Computed values

Task: estimate the GGA-PBEsol result for TiCrP8 [C2].
Answer: formation energy -0.4 eV/atom

Task: estimate the PET-OMat-S (machine-learned potential) result for Ga4 Ru2 Ta1 Ti1 [No. 99].
Answer: volume 16 Å³/atom